When Bi2GeSe2Te2 (R3m) is calculated with rev-vdW-DF2, the lattice constant a is 4.230 Å, the lattice constant c is 40.18 Å, the density is 7.231 g/cm³, the mean distance to the nearest neighbour is 2.937 Å and the mean spacing of the layers is 13.39 Å.